Simulation summary

* cubic Hf-Fe-Ir-Sn compound HfFeIrSn [F4̄3m]: r²SCAN permittivity at 633 nm (ε1) 8.2, permittivity at 633 nm (ε2) 13
* MgRh5Al6 [Immm]: r²SCAN permittivity at 633 nm (ε1) -3.5, permittivity at 633 nm (ε2) 10
* tetragonal Mg-Ti-Rh compound Mg₂TiRh₃ [P4/mmm]: r²SCAN permittivity at 633 nm (ε1) -1.8, permittivity at 633 nm (ε2) 16
* MgZnGa [P-6m2]: r²SCAN permittivity at 633 nm (ε1) 9.8, permittivity at 633 nm (ε2) 55